First-principles data

At the PET-OMAD-S (machine-learned potential) level, Ga5AlN2Sb4 [P3m1] shows a formation enthalpy of 0.15 eV per atom.
According to HSE06, AgLaZnIn2 [I-4m2] (remark: doubtful: it includes the strain energy of another functional's geometry) has a formation enthalpy of -0.41 eV per atom.
According to r2SCAN, NaAuF4 [I4/mcm] has a formation enthalpy of -1.91 eV per atom.
According to PBEsol, CoCu4Sn [F-43m] (remark: not the ground state) has a formation enthalpy of 0.17 eV per atom.
According to PET-OMat-S (machine-learned potential), LuAuTe2 [R-3m] has a formation enthalpy of -0.79 eV per atom.
According to r2SCAN+SOC, Hf2RhGa [P4/mmm] has a formation enthalpy of -0.61 eV per atom.
At the LDA level, MgCd3HgO5 [P1] shows a formation enthalpy of -1.26 eV per atom.
At the LDA level, Ag2LaSi2 [P4/mmm] shows a formation enthalpy of -0.48 eV per atom.
According to TPSS, In2Ga2P3As [P-4m2] (remark: doubtful: it includes the strain energy of another functional's geometry) has a formation enthalpy of -0.26 eV per atom.
At the PBEsol level, Ga2B2N3Sb [R3m] shows a formation enthalpy of -0.06 eV per atom.
At the LDA level, Hf4CN3 [Pmmm] shows a formation enthalpy of -1.90 eV per atom.
According to LDA, TlSbF6 [C2/m] (remark: doubtful: it includes the strain energy of another functional's geometry) has a formation enthalpy of -2.39 eV per atom.
According to BEEF-vdW, Co6CuRuAl4 [I4mm] has a formation enthalpy of -0.25 eV per atom.
At the PBEsol level, MgCdInBi [Pmmm] shows a formation enthalpy of -0.05 eV per atom.
At the PBEsol level, Rb2P2SO5 [Imm2] shows a formation enthalpy of -1.93 eV per atom.
According to GAM, IrSiSe [P21/c] has a formation enthalpy of -0.27 eV per atom.